We ran rev-vdW-DF2 on the conversion of adsorbed Hf(NH3)I4 to adsorbed Hf(NH2)(HI)I3 on the Hf/N-terminated HfN(100) surface and found that its dTS(N-H), breaking bond is 1.61 Å, its I-H bond length in the transition state (forming bond) is 1.78 Å, its transition-state imaginary-mode wavenumber with immobile slab atoms, sign dropped is 181 1/cm, its transition-state net Bader charge of the adsorbate is -0.83 e and its zero-point energy contribution to the forward activation barrier is -0.19 eV.

We ran rev-vdW-DF2 on the reaction NH3* + O* → NH2* + OH* on Ir(100) and found that its dTS(N-H), breaking bond is 2.44 Å, its H-O bond length in the transition state (forming bond) is 0.98 Å, its transition-state imaginary-mode wavenumber with immobile slab atoms, sign dropped is 156 1/cm, its transition-state net Bader charge of the adsorbate is -0.62 e and its zero-point energy contribution to the forward activation barrier is -0.07 eV.